Compound, Space group, Method, Spin-spiral period length 2π/q [Å], "Spin-spiral turn angle between the closest neighbors that turn, measured from collinear alignment [degrees]", Spin-spiral twist rate q [° per nm]
Li7CdMn6S7Br7, R3, r2SCAN+U+rVV10, 15, 90, 235